[r2SCAN] As₃Ga₄In₂Sb₃ [P31m], Cd_In defect, 1 in 6: unit-cell parameter a = 7.371 Å, length of lattice vector c = 7.022 Å, average distance from the impurity site to the 4 nearest atoms = 2.689 Å, ΔV_atom/V_atom = -0.422 %